Q: What does transition-state theory on rev-vdW-DF2//r2SCAN+rVV10 give for the reaction Cl* + SiMe3(NMe2) → NMe2* + SiMe3Cl (SiMe3(NMe2) = (dimethylamino)trimethylsilane) on α-cristobalite SiO2(101) with 4.9 Cl per nm² (1.63 nm² cell, gas at 10 Pa) (remark: this method missed its lab check on sticking probabilities)?
A: The kB T² d ln k/dT for the reaction from the adsorbed state at 250 °C is 1.67 eV, the log10 of the forward rate constant from the adsorbed state (s⁻¹) at 250 °C is -6.9, the log10(k_rev/s⁻¹) at 250 °C is -8.0 and the log10 of the reaction probability per impingement at T = 250 °C is -20.8.

Q: What does transition-state theory on r2SCAN+rVV10 give for the reaction Hf(OtBu)4 → C16H35HfO4* + H* (by C-H scission; Hf(OtBu)4 = tetrakis(tert-butoxo)hafnium) at a full inhibitor layer of (dimethylamino)trimethylsilane (bound by SiMe3(NMe2) → SiC5H14N* + ½ H2; 2.0 per nm²) on bare W(110) (1.48 nm² cell, gas at 10 Pa) (remark: not checked against measurements; with estimated vibrations)?
A: The kB T² d ln k/dT for the reaction from the adsorbed state at 250 °C is 1.47 eV, the log10 of the prefactor of the reaction from the adsorbed state in s⁻¹ at 250 °C is 9.7, the log10 of the forward rate constant from the adsorbed state (s⁻¹) at 250 °C is -4.4, the log10(k_rev/s⁻¹) at 250 °C is 1.5 and the log10 of the reaction probability per impingement at T = 250 °C is -18.8.